Computed values

Q: What does r2SCAN+rVV10 give for Ag2ReCl7 in C2/c?
A: The sizes of spin moments (with spin-orbit coupling, Re) is 1.36 μB and the net spin moment (with spin-orbit coupling) is 1.95 μB per formula unit.

Q: What does r²SCAN give for monoclinic ordered K₀.₅Li₁.₅NpS₃ in C2/m, no. 12?
A: The sizes of spin moments (with spin-orbit coupling, Np) is 2.69 μB.

Task: estimate the r2SCAN+U result for trigonal Cl6 Cs1 Tl1 U1 in P3̄1c, no. 163.
Answer: sizes of spin moments (with spin-orbit coupling, U) 1.77 μB and net spin moment (with spin-orbit coupling) 1.90 μB per formula unit

Q: What does r²SCAN give for orthorhombic Co3 Ga2 Hf1 in Cmmm, no. 65?
A: The sizes of spin moments (with spin-orbit coupling, Co) is 1.06 μB.

Task: estimate the r²SCAN result for tetragonal Bi₂CmO₄I in P4/mmm, no. 123.
Answer: sizes of spin moments (with spin-orbit coupling, Cm) 6.32 μB

Task: estimate the r2SCAN+U result for orthorhombic Na3 O4 Pu1 in Cmmm, no. 65.
Answer: sizes of spin moments (with spin-orbit coupling, Pu) 2.52 μB

Q: What does r2SCAN+rVV10 give for monoclinic Cs2 Pa1 Sn1 Te4 in P2/m, no. 10?
A: The sizes of spin moments (with spin-orbit coupling, Pa) is 0.89 μB and the net spin moment (with spin-orbit coupling) is 0.93 μB per formula unit.

Q: What does r2SCAN+rVV10 give for monoclinic I6 In1 Np1 in C2, no. 5?
A: The sizes of spin moments (with spin-orbit coupling, Np) is 3.70 μB.

Task: estimate the r²SCAN result for FeNi2Pt in I-4m2.
Answer: sizes of spin moments (with spin-orbit coupling, Fe) 3.26 μB, sizes of spin moments (with spin-orbit coupling, Ni) 0.80 μB, sizes of spin moments (with spin-orbit coupling, Pt) 0.38 μB and net spin moment (with spin-orbit coupling) 4.97 μB per formula unit

Q: What does r2SCAN+rVV10 give for Cs2NaYbI6 in Fm-3m?
A: The sizes of spin moments (with spin-orbit coupling, Yb) is 0.58 μB and the net spin moment (with spin-orbit coupling) is 0.77 μB per formula unit.

Q: What does r²SCAN give for tetragonal Au4 Hf1 Mn1 in P4/mmm, no. 123?
A: The sizes of spin moments (with spin-orbit coupling, Mn) is 4.25 μB and the net spin moment (with spin-orbit coupling) is 4.21 μB per formula unit.

Task: estimate the r²SCAN result for tetragonal Ca2 F8 Na1 Pu1 in I4/mmm, no. 139.
Answer: sizes of spin moments (with spin-orbit coupling, Pu) 4.32 μB and net spin moment (with spin-orbit coupling) 4.89 μB per formula unit

Q: What does r²SCAN give for GdTa3O9 in C2/m?
A: The sizes of spin moments (with spin-orbit coupling, Gd) is 6.86 μB.

Q: What does r2SCAN+U give for trigonal Cr1 O6 U1 Y1 in P3̄1c, no. 163?
A: The sizes of spin moments (with spin-orbit coupling, Cr) is 2.39 μB.

Q: What does r²SCAN give for monoclinic Ag3 Np1 Se4 in C2/m, no. 12?
A: The sizes of spin moments (with spin-orbit coupling, Np) is 2.91 μB and the net spin moment (with spin-orbit coupling) is 2.76 μB per formula unit.

Q: What does r²SCAN give for tetragonal Cr2 N6 Pu3 in I4/mmm, no. 139?
A: The sizes of spin moments (with spin-orbit coupling, Cr) is 1.63 μB.

Task: estimate the r2SCAN+rVV10 result for Na2SrNpBr8 in P2/m.
Answer: sizes of spin moments (with spin-orbit coupling, Np) 2.83 μB and net spin moment (with spin-orbit coupling) 2.88 μB per formula unit

Task: estimate the r²SCAN result for trigonal Ir1 O6 Pd1 Sb1 in P3̄1c, no. 163.
Answer: sizes of spin moments (with spin-orbit coupling, Pd) 0.95 μB, sizes of spin moments (with spin-orbit coupling, Ir) 0.50 μB and net spin moment (with spin-orbit coupling) 0.18 μB per formula unit

Q: What does r2SCAN+U give for tetragonal Cu1 Ni1 O6 Pu1 in P4₂nm, no. 102?
A: The sizes of spin moments (with spin-orbit coupling, Cu) is 0.91 μB, the sizes of spin moments (with spin-orbit coupling, Ni) is 1.51 μB, the sizes of spin moments (with spin-orbit coupling, Pu) is 1.20 μB, the sizes of spin moments (with spin-orbit coupling, O) is 0.18 μB and the net spin moment (with spin-orbit coupling) is 0.99 μB per formula unit.

Q: What does r2SCAN+rVV10 give for triclinic Ce2 Cs1 S8 U1 in P1̄, no. 2?
A: The sizes of spin moments (with spin-orbit coupling, U) is 1.02 μB.

Q: What does r2SCAN+U give for tetragonal Fe1 O6 Rh1 Te1 in P4₂nm, no. 102?
A: The sizes of spin moments (with spin-orbit coupling, Fe) is 3.98 μB.

Q: What does r²SCAN give for monoclinic F8 Hg1 Na2 Sr1 in P2/m, no. 10?
A: The sizes of spin moments (with spin-orbit coupling, Hg) is 0.51 μB.

Q: What does r2SCAN+rVV10 give for monoclinic Ta1 Te6 V2 in C2/m, no. 12?
A: The sizes of spin moments (with spin-orbit coupling, V) is 1.79 μB and the net spin moment (with spin-orbit coupling) is 3.46 μB per formula unit.

Task: estimate the r²SCAN result for tetragonal Mn1 Pt1 Ti2 in P4/mmm, no. 123.
Answer: sizes of spin moments (with spin-orbit coupling, Ti) 0.82 μB, sizes of spin moments (with spin-orbit coupling, Mn) 2.97 μB and net spin moment (with spin-orbit coupling) 0.88 μB per formula unit